First-principles data

cubic Bi₅AgSe₈ (space group F4̄3m), 300 K | r2SCAN+rVV10 | lattice thermal conductivity: 0.50 W/(m K) | isotopically pure lattice thermal conductivity: 0.50 W/(m K) | lattice thermal conductivity in 100 nm grains: 0.44 W/(m K) | lattice thermal diffusivity: 0.39 mm²/s | isochoric heat capacity: 1.30 MJ/(m³ K) | heat capacity weighted anharmonic linewidth percent of frequency: 6.7
Ba5(BO3)3(CN) (space group C2221) | r2SCAN | largest Pockels coefficient: 0.49 pm/V | largest n3r: 2.70 pm/V | largest n3r over the permittivity along the field: 0.21 pm/V
monoclinic Sn₂Zn₂As₃N (space group C2) | r2SCAN | nearest neighbours (Zn–N): 2.04 Å | nearest neighbours (Sn–N): 2.15 Å | nearest neighbours (Zn–As): 2.45 Å
rhombohedral arsenous iodide (AsI₃) (space group R3̄), 300 K | r2SCAN+rVV10 | cubic forces at classical thermal displacements percent of harmonic: 21 | four phonon percent of heat carrying phonons scattering: 16 | tunnelling percent of conductivity: 15